InCuSiS₄ (space group I4̄, #82)
functional: HSE06
calculated band gap Eg: 2.72 eV

V₃MgO₆ (space group P1, #1)
functional: HSE06
calculated band gap Eg: 1.72 eV